YLuAt6 (Amm2)
functional: PET-MAD-S 1.6+D3(BJ) (machine-learned potential)
G_Hill: 6.79 GPa
E_VRH: 17.07 GPa
Γ-point frequency of the computational cell's topmost phonon branch: 148.6 cm⁻¹
E_mix (ref. LuAt3 and YAt3, both Cmcm): 1.835 meV per atom
ν (Hill average): 0.257

Ir5GaAl4 (P4/mmm)
functional: PET-MAD-S 1.6 (machine-learned potential)
G_Hill: 108.5 GPa
E_VRH: 276.3 GPa
elastic stiffness constant C11: 322.8 GPa
elastic stiffness constant C12: 144.8 GPa
elastic stiffness constant C13: 144.6 GPa
elastic stiffness constant C33: 318.5 GPa

tetragonal NbVPd2 (No. 123)
functional: r2SCAN
DOS within ~0.2 eV of E_F: 0.862 states/eV per atom

orthorhombic CsAuMnTe2 (No. 67)
functional: PBEsol
remark: not the ground state
Debye temperature from elastic wave velocities: 108.7 K

MnZrO3 (R-3)
functional: optB88-vdW
max. atomic spin moment m_s: 4.392 μ_B

orthorhombic Ga6AsSb5 (No. 25)
functional: PBEsol
lowest ω_opt(Γ) (< 0 if imaginary): 42.76 cm⁻¹
average κ_L at 300 K: 17.99 W m-1 K-1
average κ_L at 300 K (isotopically pure): 18.26 W m-1 K-1

orthorhombic Mo4AlPt3 (No. 38)
functional: PET-OMat-S (machine-learned potential)
lowest ω_opt(Γ) (< 0 if imaginary): 83.49 cm⁻¹

trigonal LaMgNi2Ga2 (No. 164), under 9 GPa
functional: HSEsol
volume: 16.2 Å³/atom

rhombohedral Al2AsSb (No. 160), +0.5% [11-20] uniaxial strain
functional: CAM-B3LYP
calculated band gap: 3.76 eV

trigonal In5AlP4As2 (No. 156)
functional: PET-OMat-S (machine-learned potential)
volume: 26.5 Å³/atom

orthorhombic SnGe2N4 (No. 74), +1.5% (010) biaxial strain
functional: HSE06
calculated direct band gap: 1.928 eV

In4AlSb5 (R3m)
functional: MACE-MPA-0 (machine-learned potential)
enthalpy of formation: -0.12 eV atom⁻¹

monoclinic HfTaNbSi6 (No. 3)
functional: HSE06
enthalpy of formation: -0.56 eV atom⁻¹

rhombohedral InAlS3 (No. 160), +1.5% (0001) biaxial strain
functional: vdW-DF2
volume: 25.2 Å³/atom

trigonal HfZr4S3Se7 (No. 156), +1% [11-20] uniaxial strain
functional: optB88-vdW
calculated direct band gap: 0.838 eV

Ta4Nb3 (I4/mmm)
functional: HSE06
enthalpy of formation: 0.00 eV atom⁻¹

YZrZn2 (Amm2)
functional: r2SCAN
volume: 20.8 Å³/atom

cubic MgHfFe4 (No. 216)
functional: PET-OMat-S (machine-learned potential)
remark: without LO-TO splitting
highest optical phonon frequency at Γ: 332 cm⁻¹

hexagonal ZrTiN2 (No. 187)
functional: PBEsol
enthalpy of formation: -1.80 eV atom⁻¹

monoclinic Li2Mg2TlGaO6 (No. 5), -0.75% (001) biaxial strain
functional: r2SCAN
volume: 9.8 Å³/atom

hexagonal ScCuSn (No. 186)
functional: r2SCAN
DOS within ~0.2 eV of E_F: 0.168 states/eV per atom

monoclinic MgCdHg2Se4 (No. 6)
functional: r2SCAN+D3(BJ)-ATM
lowest ω_opt(Γ) (< 0 if imaginary): 18.80 cm⁻¹

orthorhombic TiSnTe4 (No. 17)
functional: PBEsol
remark: without LO-TO splitting
highest optical phonon frequency at Γ: 280 cm⁻¹

tetragonal HfNbAg (No. 129)
functional: optB88-vdW
volume: 19.0 Å³/atom